formula	space group	system	functional	remark	formation energy E_f [eV]
Pt₂CoZr	I4/mmm, No. 139	neutral vacancy on the zirconium sublattice (V_Zr), 36 atoms per supercell, pure elements as reference	r²SCAN	-	4.54
magnesium germanium phosphide (MgGeP₂)	P4̄m2, No. 115	neutral phosphorus on the germanium site (P_Ge), 32 atoms per supercell, pure elements as reference	PET-OMAD-S+D3(BJ) (machine-learned potential)	-	0.68
Mn₆BGe₂	P31m, No. 157	neutral manganese on the germanium site (Mn_Ge), 27 atoms per supercell, pure elements as reference	GGA-PBEsol	doubtful	0.90
SnGe₃Se₈	C2, No. 5	neutral vacancy on the germanium sublattice (V_Ge) (site 2 of 2), 36 atoms per supercell, pure elements as reference	PET-OMat-S (machine-learned potential)	-	2.02
Y4Zn3Al	Pmmm	neutral Y vacancy (next to 2 Al and 6 Zn), 32-atom cell, from the pure elements	GGA-PBEsol	doubtful: the cell, or its vacuum, may be too small for this result	1.79
MgRh2PtB	P4/mmm	neutral Rh vacancy, 30-atom cell, from the pure elements	optB88-vdW	doubtful: it includes the strain energy of another functional's geometry	0.49
CoLa₂Ba₂Te₂O₁₂	R3̄, No. 148	neutral fluorine in an interstitial position (Fᵢ), 38 atoms per supercell, pure elements as reference	r2SCAN+rVV10	doubtful: it includes the strain energy of another functional's geometry	-0.02
Ba₅Ge₂Bi	I4/mcm, No. 140	neutral vacancy on the barium sublattice (V_Ba) (8-fold site), 32 atoms per supercell, pure elements as reference	r²SCAN	-	1.24